| compound | space group | case | functional | remark | magnetic moment [μB/atom] | measured |
|---|---|---|---|---|---|---|
| Ba3TaRu2O9 | P4/mmm | - | DFT-LDA | not the ground state | 0.06 | - |
| Ce3TaO6Cl3 | P63/m | - | DFT (PBEsol) | - | 0.15 | - |
| Li3MgV8O16 | No. 8 | - | r2SCAN meta-GGA | - | 0.46 | - |
| MnFePtCo5 | No. 47 | - | DFT-LDA | - | 1.20 | - |
| Ca2OsO4 | No. 64 | - | DFT (PBEsol) | - | 0.11 | - |
| LaMn5Al7 | No. 5 | - | DFT (PBE) | - | 0.00 | - |
| tetragonal perovskite SrRuO3 | No. 140 | - | WC | - | 0.35 | SrRuO3 (perovskite): saturation moment per atom = 0.32 μB (approximate, ground state) |
| CrTiHfN3 | No. 44 | - | rSCAN | - | 0.37 | - |
| HfTi2VO8 | No. 35 | - | rSCAN | - | 0.08 | - |
| ReTe2 | P-3m1 | - | DFT (PBE) | - | 0.35 | - |
| SrCo5In | No. 166 | - | DFT (PBE) | - | 1.03 | - |
| NbCrN2 | No. 187 | - | LAK | - | 0.25 | - |
| Ta3FeS6 | No. 182 | - | DFT (PBE) | - | 0.04 | - |
| MnPtNi2 | No. 47 | +1% uniaxial strain along [001] | DFT-LDA | - | 1.16 | - |
| double perovskite Ba2LaIrO6 | No. 148 | - | DFT (PBEsol) | - | 0.20 | - |
| MnBC | P-6m2 | - | DFT (PBE) | - | 1.18 | - |
| FeCoNi2B4 | No. 25 | Pmm2 order with 60% unlike pairs | DFT (PBE) | - | 0.18 | - |
| Fe4GaAlB4 | Cmmm | spins ferromagnetic | DFT (PBE) | - | 0.54 | - |
| MgV2O5 | No. 63 | - | r2SCAN meta-GGA | - | 0.00 | - |
| Mn2WO6 | No. 64 | - | PBE+U | - | 0.89 | - |
| Ta3Co3Ge2Si | No. 11 | - | DFT (PBE) | - | 0.00 | - |
| FeIr3 | No. 221 | - | revPBE | not the ground state | 0.79 | - |
| Fe2Co3Au3 | P4mm | - | r2SCAN meta-GGA | - | 1.48 | - |
| FeCdIn8 | No. 21 | - | DFT (PBEsol) | - | 0.17 | - |